{"formula": "(001)-oriented tetragonal LaPt₂Ge₂ surface", "case": "terminated by Ge over 2 Pt", "xc": "DFT (r2SCAN)", "electron work function [eV]": 4.58}
{"formula": "Ti5Si3", "sg": "I4/mcm", "case": "(101) surface, ending in half a plane of Si over Ti", "xc": "DFT (r2SCAN)", "electron work function [eV]": 4.01, "measured": "Ti5Si3 (P63/mcm): work function = 3.71 eV"}
{"formula": "(112̄0)-oriented Cd1 Te2 Zn1 surface", "sg": "P3m1, trigonal", "case": "terminated by Cd1 Te2 Zn1 over Cd1 Te2 Zn1, from the bulk band edges", "xc": "r2SCAN+rVV10", "electron affinity (EA) [eV]": 4.02}
{"formula": "(110)-oriented L12 NiPt₃ surface", "sg": "Pm3̄m, cubic", "case": "terminated by a half layer of NiPt over 2 Pt", "xc": "DFT (r2SCAN)", "γ_surf [J/m2]": 2.05}